Simulation summary

Compound & Space group & Functional & Result \\
\hline
Ra2BiIrO6 & Fm-3m & r2SCAN meta-GGA & states at the Fermi level per eV per atom of its element (Ra 6d) 0.069; states at the Fermi level per eV per atom of its element (Bi 6s) 0.001; states at the Fermi level per eV per atom of its element (Bi 6p) 0.046; states at the Fermi level per eV per atom of its element (Ir 5d) 1.87; states at the Fermi level per eV per atom of its element (O 2p) 0.22 \\
Mg2RhIrSn4 & Amm2 & r2SCAN meta-GGA & states at the Fermi level per eV per atom of its element (Rh 4d) 0.32; states at the Fermi level per eV per atom of its element (Ir 5d) 0.35; states at the Fermi level per eV per atom of its element (Sn 5s) 0.042; states at the Fermi level per eV per atom of its element (Sn 5p) 0.27 \\
ZrTi2Ni9 & R-3m & r2SCAN meta-GGA & states at the Fermi level per eV per atom of its element (Zr 4d) 0.074; states at the Fermi level per eV per atom of its element (Ti 3d) 0.19; states at the Fermi level per eV per atom of its element (Ni 3d) 0.18 \\
K3CeU3Se8 & R-3m & r2SCAN+rVV10 & states at the Fermi level per eV per atom of its element (Ce 5d) 0.095; states at the Fermi level per eV per atom of its element (Ce 4f) 0.50; states at the Fermi level per eV per atom of its element (U 6d) 0.11; states at the Fermi level per eV per atom of its element (U 5f) 1.09; states at the Fermi level per eV per atom of its element (Se 4p) 0.061 \\
Ca₂Ir₁₂Si₇ & No. 174 & r2SCAN meta-GGA & states at the Fermi level per eV per atom of its element (Ca 3d) 0.12; states at the Fermi level per eV per atom of its element (Ir 5d) 0.34; states at the Fermi level per eV per atom of its element (Si 3p) 0.13 \\
LaPt6Ga4 & P-6m2 & r2SCAN meta-GGA & states at the Fermi level per eV per atom of its element (La 5d) 0.63; states at the Fermi level per eV per atom of its element (La 4f) 0.075; states at the Fermi level per eV per atom of its element (Pt 5d) 0.37; states at the Fermi level per eV per atom of its element (Ga 4s) 0.067; states at the Fermi level per eV per atom of its element (Ga 4p) 0.33 \\
TaTi₈ & No. 139 & r2SCAN meta-GGA & states at the Fermi level per eV per atom of its element (Ti 3d) 1.31; states at the Fermi level per eV per atom of its element (Ta 5d) 0.87 \\
marcasite-type MnSb₂ & No. 58 & r2SCAN meta-GGA & states at the Fermi level per eV per atom of its element (Mn 3d) 0.39; states at the Fermi level per eV per atom of its element (Sb 5s) 0.027; states at the Fermi level per eV per atom of its element (Sb 5p) 0.28 \\
Pd5AlSi & P4/mmm & r2SCAN meta-GGA & states at the Fermi level per eV per atom of its element (Pd 4d) 0.15; states at the Fermi level per eV per atom of its element (Al 3p) 0.19; states at the Fermi level per eV per atom of its element (Si 3p) 0.35 \\
Ba2Au4Ga3Bi & P-4m2 & r2SCAN meta-GGA & states at the Fermi level per eV per atom of its element (Ba 5d) 0.61; states at the Fermi level per eV per atom of its element (Au 5d) 0.11; states at the Fermi level per eV per atom of its element (Ga 4s) 0.078; states at the Fermi level per eV per atom of its element (Ga 4p) 0.75; states at the Fermi level per eV per atom of its element (Bi 6s) 0.091; states at the Fermi level per eV per atom of its element (Bi 6p) 0.33 \\
Si₂Ti₂Y & No. 139 & r2SCAN meta-GGA & states at the Fermi level per eV per atom of its element (Y 4d) 0.32; states at the Fermi level per eV per atom of its element (Ti 3d) 0.50; states at the Fermi level per eV per atom of its element (Si 3p) 0.093 \\
Sr3Ir2In2 & Pbcm & r2SCAN meta-GGA & states at the Fermi level per eV per atom of its element (Sr 4d) 0.23; states at the Fermi level per eV per atom of its element (Ir 5d) 0.33; states at the Fermi level per eV per atom of its element (In 5s) 0.028; states at the Fermi level per eV per atom of its element (In 5p) 0.51 \\